{"compound": "Co3PdB2", "space_group": "Fmm2, #42", "system": "spins ferromagnetic", "method": "PBEsol", "remark": "doubtful", "magnetic moment [μB per atom]": 0.54}
{"compound": "ordered InGa0.5Al0.5O3", "space_group": "P-6m2, #187", "method": "PBE", "volume [Å³ per atom]": 11.6}